r2SCAN predicts that monoclinic barium palladium oxide Ba$_{12}$Pd$_{5}$O$_{2}$ [C2/m] has a 5p orbital population per Ba atom (occupied states) of 6.0, a DOS-weighted average of E − E$_{F}$ over occupied Ba 5p states of -14.31 eV, a 4d orbital population per Pd atom (occupied states) of 9.7, a DOS-weighted average of E − E$_{F}$ over occupied Pd 4d states of -2.84 eV, a 2p orbital population per O atom (occupied states) of 5.3 and a DOS-weighted average of E − E$_{F}$ over occupied O 2p states of -3.99 eV.
r2SCAN predicts that Y4CPS2 [P2/m] has a 4d orbital population per Y atom (occupied states) of 2.0, a 2p orbital population per C atom (occupied states) of 3.4, a DOS-weighted average of E − E$_{F}$ over occupied C 2p states of -1.98 eV, a 3p orbital population per P atom (occupied states) of 3.9, a DOS-weighted average of E − E$_{F}$ over occupied P 3p states of -3.19 eV and a 3p orbital population per S atom (occupied states) of 4.7.
r2SCAN+rVV10 predicts that orthorhombic cesium neodymium cadmium telluride CsNdCdTe$_{3}$ [Cmcm] has a 5p orbital population per Cs atom (occupied states) of 6.0, a band center ε_5p − E$_{VBM}$ of occupied Cs states of -8.39 eV, a 5d orbital population per Nd atom (occupied states) of 1.9, a 4d orbital population per Cd atom (occupied states) of 10, a band center ε_4d − E$_{VBM}$ of occupied Cd states of -8.47 eV and a 5s orbital population per Te atom (occupied states) of 1.8.
r2SCAN predicts that tetragonal intermetallic LaMgFeAl$_{2}$ [P4/mmm] has a 3p orbital population per Al atom (occupied states) of 2.3 and a DOS-weighted average of E − E$_{F}$ over occupied Al 3p states of -2.45 eV.
r2SCAN predicts that tetragonal intermetallic BaAg$_{5}$In [I-4m2] has a 5p orbital population per In atom (occupied states) of 2.7 and a DOS-weighted average of E − E$_{F}$ over occupied In 5p states of -2.78 eV.
r2SCAN predicts that monoclinic Sc$_{6}$As$_{3}$Se$_{2}$S [C2/m] has a 3d orbital population per Sc atom (occupied states) of 1.9, a DOS-weighted average of E − E$_{F}$ over occupied Sc 3d states of -3.34 eV, a 4s orbital population per As atom (occupied states) of 1.6, a DOS-weighted average of E − E$_{F}$ over occupied As 4s states of -11.67 eV, a 4p orbital population per As atom (occupied states) of 4.1 and a DOS-weighted average of E − E$_{F}$ over occupied As 4p states of -3.50 eV.
r2SCAN predicts that Gd3BiO7 [Cmcm] has a 6p orbital population per Bi atom (occupied states) of 1.1, a band center ε_6p − E$_{VBM}$ of occupied Bi states of -4.47 eV, a 2p orbital population per O atom (occupied states) of 4.9 and a band center ε_2p − E$_{VBM}$ of occupied O states of -2.14 eV.
r2SCAN gives tetragonal yttrium iridium copper phosphide Y$_{2}$Ir$_{4}$CuP$_{3}$ [P-4m2] a 4d orbital population per Y atom (occupied states) of 2.2, a DOS-weighted average of E − E$_{F}$ over occupied Y 4d states of -3.41 eV, a 5d orbital population per Ir atom (occupied states) of 8.0, a DOS-weighted average of E − E$_{F}$ over occupied Ir 5d states of -3.84 eV, a 3d orbital population per Cu atom (occupied states) of 9.6 and a DOS-weighted average of E − E$_{F}$ over occupied Cu 3d states of -3.54 eV.
r2SCAN gives tetragonal Sc$_{4}$La$_{2}$Si$_{3}$O$_{2}$ [I4/mmm] a 3p orbital population per Si atom (occupied states) of 3.3, a DOS-weighted average of E − E$_{F}$ over occupied Si 3p states of -2.03 eV, a 2p orbital population per O atom (occupied states) of 4.9 and a DOS-weighted average of E − E$_{F}$ over occupied O 2p states of -5.73 eV.
r2SCAN predicts that trigonal yttrium cobalt phosphide YCo$_{2}$P$_{2}$ [P-3m1] has a 4d orbital population per Y atom (occupied states) of 2.3, a 3d orbital population per Co atom (occupied states) of 8.0, a DOS-weighted average of E − E$_{F}$ over occupied Co 3d states of -2.08 eV, a 3p orbital population per P atom (occupied states) of 3.7 and a DOS-weighted average of E − E$_{F}$ over occupied P 3p states of -4.50 eV.
r2SCAN gives orthorhombic vanadium manganese boride VMnB$_{2}$ [Pnma] a 3d orbital population per V atom (occupied states) of 3.9, a DOS-weighted average of E − E$_{F}$ over occupied V 3d states of -2.51 eV, a 3d orbital population per Mn atom (occupied states) of 5.8, a DOS-weighted average of E − E$_{F}$ over occupied Mn 3d states of -2.61 eV, a 2p orbital population per B atom (occupied states) of 2.7 and a DOS-weighted average of E − E$_{F}$ over occupied B 2p states of -4.90 eV.
r2SCAN gives NaCa2TcH6 [Fm-3m] a 4d orbital population per Tc atom (occupied states) of 6.8, a band center ε_4d − E$_{VBM}$ of occupied Tc states of -0.99 eV, a 1s orbital population per H atom (occupied states) of 1.4 and a band center ε_1s − E$_{VBM}$ of occupied H states of -3.95 eV.
r2SCAN predicts that monoclinic intermetallic Ba$_{2}$Ni$_{5}$Sn$_{4}$ [C2/m] has a 5p orbital population per Ba atom (occupied states) of 6.0, a DOS-weighted average of E − E$_{F}$ over occupied Ba 5p states of -13.79 eV, a 3d orbital population per Ni atom (occupied states) of 8.9, a DOS-weighted average of E − E$_{F}$ over occupied Ni 3d states of -1.70 eV, a 5s orbital population per Sn atom (occupied states) of 1.6 and a DOS-weighted average of E − E$_{F}$ over occupied Sn 5s states of -7.52 eV.
r2SCAN predicts that orthorhombic intermetallic ScHf$_{3}$Ni$_{2}$ [Pmc2$_{1}$] has a 3d orbital population per Sc atom (occupied states) of 1.8, a DOS-weighted average of E − E$_{F}$ over occupied Sc 3d states of -1.69 eV, a 5d orbital population per Hf atom (occupied states) of 3.2, a DOS-weighted average of E − E$_{F}$ over occupied Hf 5d states of -2.11 eV, a 3d orbital population per Ni atom (occupied states) of 8.7 and a DOS-weighted average of E − E$_{F}$ over occupied Ni 3d states of -2.56 eV.
r2SCAN+rVV10 predicts that tetragonal silver gold indium sulfide AgAuIn$_{2}$S$_{4}$ [I-42m] has a 4d orbital population per Ag atom (occupied states) of 9.8, a band center ε_4d − E$_{VBM}$ of occupied Ag states of -3.36 eV, a 5d orbital population per Au atom (occupied states) of 9.7, a band center ε_5d − E$_{VBM}$ of occupied Au states of -3.06 eV, a 5s orbital population per In atom (occupied states) of 1.0 and a band center ε_5s − E$_{VBM}$ of occupied In states of -7.07 eV.
r2SCAN predicts that BaCaLaBiO6 [P-1] has a 5p orbital population per Ba atom (occupied states) of 5.9, a band center ε_5p − E$_{VBM}$ of occupied Ba states of -10.26 eV, a 5d orbital population per La atom (occupied states) of 1.3, a band center ε_5d − E$_{VBM}$ of occupied La states of -2.00 eV, a 4f orbital population per La atom (occupied states) of 0.3 and a band center ε_4f − E$_{VBM}$ of occupied La states of -1.00 eV.
r2SCAN+rVV10 gives monoclinic silver gold telluride AgAuTe [C2/m] a 5p orbital population per Te atom (occupied states) of 4.5 and a DOS-weighted average of E − E$_{F}$ over occupied Te 5p states of -3.02 eV.
r2SCAN+rVV10 gives tetragonal cesium rubidium hydride Cs$_{2}$RbH$_{3}$ [I4/mmm] a 5p orbital population per Cs atom (occupied states) of 6.0, a band center ε_5p − E$_{VBM}$ of occupied Cs states of -8.37 eV, a 4p orbital population per Rb atom (occupied states) of 6.0, a band center ε_4p − E$_{VBM}$ of occupied Rb states of -10.87 eV, a 1s orbital population per H atom (occupied states) of 1.6 and a band center ε_1s − E$_{VBM}$ of occupied H states of -0.66 eV.
r2SCAN+rVV10 predicts that trigonal SnCs$_{3}$Ge$_{2}$Br$_{9}$ [P-3m1] has a 5p orbital population per Cs atom (occupied states) of 6.0, a band center ε_5p − E$_{VBM}$ of occupied Cs states of -9.12 eV, a 5s orbital population per Sn atom (occupied states) of 1.9, a band center ε_5s − E$_{VBM}$ of occupied Sn states of -6.45 eV, a 5p orbital population per Sn atom (occupied states) of 1.6 and a 4s orbital population per Ge atom (occupied states) of 1.9.
r2SCAN+rVV10 predicts that triclinic C$_{14}$H$_{16}$Cl$_{2}$GaNP$_{2}$S$_{2}$ [P-1] has a 4p orbital population per Ga atom (occupied states) of 1.1, a band center ε_4p − E$_{VBM}$ of occupied Ga states of -2.98 eV, a 2p orbital population per C atom (occupied states) of 3.0, a band center ε_2p − E$_{VBM}$ of occupied C states of -3.98 eV, a 3p orbital population per P atom (occupied states) of 1.8 and a band center ε_3p − E$_{VBM}$ of occupied P states of -4.86 eV.
r2SCAN predicts that monoclinic lanthanum tetraphosphate [C2/c] has a 2p orbital population per O atom (occupied states) of 4.9 and a band center ε_2p − E$_{VBM}$ of occupied O states of -2.77 eV.
r2SCAN gives tetragonal intermetallic Zr$_{2}$ZnGa [P4/mmm] a 4d orbital population per Zr atom (occupied states) of 3.3, a DOS-weighted average of E − E$_{F}$ over occupied Zr 4d states of -1.79 eV, a 3d orbital population per Zn atom (occupied states) of 9.9, a DOS-weighted average of E − E$_{F}$ over occupied Zn 3d states of -7.32 eV, a 4s orbital population per Ga atom (occupied states) of 1.2 and a DOS-weighted average of E − E$_{F}$ over occupied Ga 4s states of -6.80 eV.
r2SCAN+U gives monoclinic nickel vanadium oxide NiVO$_{4}$ [Cm] a 3d orbital population per Ni atom (occupied states) of 8.0, a band center ε_3d − E$_{VBM}$ of occupied Ni states of -3.47 eV, a 3d orbital population per V atom (occupied states) of 2.8, a band center ε_3d − E$_{VBM}$ of occupied V states of -3.86 eV, a 2p orbital population per O atom (occupied states) of 4.8 and a band center ε_2p − E$_{VBM}$ of occupied O states of -3.12 eV.
r2SCAN+rVV10 predicts that monoclinic sodium thallium protactinium telluride NaTl$_{2}$PaTe$_{4}$ [P2/m] has a 5s orbital population per Te atom (occupied states) of 1.7, a band center ε_5s − E$_{VBM}$ of occupied Te states of -10.54 eV, a 5p orbital population per Te atom (occupied states) of 4.4 and a band center ε_5p − E$_{VBM}$ of occupied Te states of -2.01 eV.
r2SCAN+U predicts that orthorhombic barium dysprosium nickel oxide BaDy$_{2}$NiO$_{5}$ [Immm] has a 2p orbital population per O atom (occupied states) of 5.1 and a band center ε_2p − E$_{VBM}$ of occupied O states of -2.49 eV.
r2SCAN gives orthorhombic intermetallic PdAg$_{5}$Zn$_{6}$ [Immm] a 4d orbital population per Pd atom (occupied states) of 9.6, a DOS-weighted average of E − E$_{F}$ over occupied Pd 4d states of -3.27 eV, a 4d orbital population per Ag atom (occupied states) of 9.9, a DOS-weighted average of E − E$_{F}$ over occupied Ag 4d states of -5.39 eV, a 3d orbital population per Zn atom (occupied states) of 10 and a DOS-weighted average of E − E$_{F}$ over occupied Zn 3d states of -7.75 eV.
r2SCAN gives Zr5GaSn3 [P63/mcm] a 4d orbital population per Zr atom (occupied states) of 3.1, a DOS-weighted average of E − E$_{F}$ over occupied Zr 4d states of -1.65 eV, a 4s orbital population per Ga atom (occupied states) of 1.1, a DOS-weighted average of E − E$_{F}$ over occupied Ga 4s states of -6.53 eV, a 4p orbital population per Ga atom (occupied states) of 2.2 and a DOS-weighted average of E − E$_{F}$ over occupied Ga 4p states of -2.58 eV.
r2SCAN+rVV10 gives C38H30CuN4O4 [P-1] a 2p orbital population per C atom (occupied states) of 2.8, a band center ε_2p − E$_{VBM}$ of occupied C states of -5.38 eV, a 2p orbital population per O atom (occupied states) of 4.6 and a band center ε_2p − E$_{VBM}$ of occupied O states of -4.89 eV.
r2SCAN gives Ba2Pt3Ga [Pmm2] a 4p orbital population per Ga atom (occupied states) of 2.2 and a DOS-weighted average of E − E$_{F}$ over occupied Ga 4p states of -2.83 eV.
r2SCAN predicts that rhombohedral intermetallic LaScAl$_{4}$ [R-3m] has a 3p orbital population per Al atom (occupied states) of 2.2 and a DOS-weighted average of E − E$_{F}$ over occupied Al 3p states of -3.10 eV.
r2SCAN+rVV10 predicts that triclinic indium selenide InSe$_{3}$ [P1] has a 5s orbital population per In atom (occupied states) of 1.1, a band center ε_5s − E$_{VBM}$ of occupied In states of -5.91 eV, a 5p orbital population per In atom (occupied states) of 1.5, a 4p orbital population per Se atom (occupied states) of 4.3 and a band center ε_4p − E$_{VBM}$ of occupied Se states of -2.67 eV.
r2SCAN gives cubic Ba$_{4}$Sb$_{6}$O$_{19}$ [I23] a 2p orbital population per O atom (occupied states) of 5.1 and a band center ε_2p − E$_{VBM}$ of occupied O states of -2.99 eV.